ordered W0.5Mo0.5N (#164) by r2SCAN -> volume per atom 10.1 Å3/atom
SiSn (P3m1), -1% biaxial strain in the (0001) plane by GFN1-xTB (tight binding) -> E(ε) − E(0) 1.529 meV/atom, average in-plane stress (tensile positive) -0.967 GPa